## Pd3NiSb8 (0001) surface [R-3, No. 148], t_film = 11.1 Å
r²SCAN results
work function Φ: 4.53 eV

## ordered K0.6Na0.4I [Immm, No. 71]
PET-OMAD-S (machine-learned potential) results
bulk modulus B0: 13 GPa

## GaNbO4 [C2/m], Sn substituting for Ga, 1 in 6
r²SCAN results
total spin magnetic moment of the cell: 1 μB
maximum atom-resolved spin moment: 0.217 μB

## LiZr3 [I4/mmm, No. 139], neutral Li-site vacancy (V_Li), 32-atom supercell, Zr-rich conditions
vdW-DF2 results
remark: doubtful: it includes the strain energy of another functional's geometry
ΔEf: 1.91 eV

## Ba2Y2Bi2S (100) surface [I4/mmm, No. 139], t_film = 12.9 Å
rev-vdW-DF2 results
remark: doubtful: it includes the strain energy of another functional's geometry
surface energy: 0.66 J/m^2

## Sc2IrO6 [P4_2/mnm, No. 136]
TM results
density of states within about 0.4 eV of the Fermi energy: 0.601 states/eV per atom

## Y4AuAl3 [P4/mmm], (110) surface, 10.1 Å film
HSE06 results
remark: doubtful: it includes the strain energy of another functional's geometry
surface energy: 1.11 J/m^2

## CeRu2P2 [I4/mmm, No. 139], S substitutional on P (S_P), 1/10 substitution
HSE06 results
substitution energy E_sub: 1.36 eV

## Ba2AuInO4 [P4/mmm, No. 123], Hg substitutional on Au (Hg_Au), 1/4 substitution
DD-r2SCANH results
remark: doubtful
calculated widest gap in the density of states around EF: 1.470 eV

## RuCu2Al3 [P4/mmm], (101) surface, 14.2 Å film
LDA results
work function Φ: 4.67 eV

## double perovskite Cs2NaSbCl6, neutral Cl-site vacancy (V_Cl), periodic cell with 40 atoms
DD-r2SCANH results
calculated widest gap in the density of states around EF: 3.503 eV
calculated occupied-unoccupied gap: 3.503 eV
total spin magnetic moment of the cell: 1 μB
maximum atom-resolved spin moment: 0.585 μB

## damiaoite (PtIn2)
r²SCAN results
a-axis length: 6.406 Å
D_calc: 10.73 g/cm3
⟨dNN⟩: 2.774 Å
closest atom–atom distance: 2.774 Å
observed: a = 6.366 Å (cubic), density = 10.94 g/cm³ (damiaoite)